{"formula": "Ba2Pd3Ga4Sn", "sg": "C222", "case": "Zn substituting for Ga (site 1 of 3), 1 in 12", "xc": "rev-vdW-DF2", "remark": "doubtful: it includes the strain energy of another functional's geometry", "substitution energy [eV]": 0.3}
{"formula": "orthorhombic Al3 As1 Ga1 P3", "sg": "Amm2, no. 38", "case": "neutral Ga on the Al site (next to 1 As and 3 P), 32-atom supercell, elemental reference states", "xc": "HSE06", "remark": "doubtful: it includes the strain energy of another functional's geometry", "formation energy [eV]": 0.4}
{"formula": "hexagonal Ba1 Pd5", "sg": "P6/mmm, no. 191", "case": "Au incorporated on the Pd sublattice (8-fold site), 1 out of 30", "xc": "r2SCAN", "density of states within about 0.4 eV of the Fermi level [states/eV per atom]": 0.809}
{"formula": "tetragonal B2 Ce2 Pt1 Rh5", "sg": "I4/mmm, no. 139", "xc": "PBEsol", "remark": "doubtful: the average over energy may be far from the value at the Fermi level itself, and can even change the other way", "density of states within about 0.4 eV of the Fermi level [states/eV per atom]": 2.456}
{"formula": "monoclinic Al3 Cu4 Ir3", "sg": "P2/m, no. 10", "xc": "PET-OMat-S (machine-learned potential)", "lowest optical phonon at the zone centre (negative if imaginary) [cm⁻¹]": 64.74}
{"formula": "monoclinic S7 Y5", "sg": "C2/m, no. 12", "case": "Br incorporated on the S sublattice (site 2 of 4), 1 out of 21", "xc": "r2SCAN", "substitution energy [eV]": 1.1}
{"formula": "RbAuZnS2", "sg": "C2/m", "case": "Se substituting for S, 1 in 12", "xc": "LDA", "remark": "doubtful: it includes the strain energy of another functional's geometry", "substitution energy [eV]": 0.7}
{"formula": "tetragonal Al2 Ru3 Ti1", "sg": "P4/mmm, no. 123", "case": "neutral Al on the Ru site (next to 8 Al), supercell size: 24 atoms", "xc": "AM05", "density of states within about 0.4 eV of the Fermi level [states/eV per atom]": 0.454}
{"formula": "hexagonal Co1 Hf3 Sb2 Ti3", "sg": "P-62m, no. 189", "xc": "MACE-MPA-0 (machine-learned potential)", "bulk modulus [GPa]": 129}
{"formula": "monoclinic As1 Bi3 Se2", "sg": "C2/c, no. 15", "xc": "r2SCAN", "density of states within about 0.4 eV of the Fermi level [states/eV per atom]": 0.504}
{"formula": "InAlBSb3", "sg": "Imm2", "case": "neutral Al vacancy, 30-atom cell, from the pure elements", "xc": "LDA", "remark": "doubtful: it includes the strain energy of another functional's geometry", "formation energy [eV]": 1.6}
{"formula": "CsKNaUCl6", "sg": "F-43m", "xc": "PBEsol+U", "magnetic moment [μB per atom]": 0.3}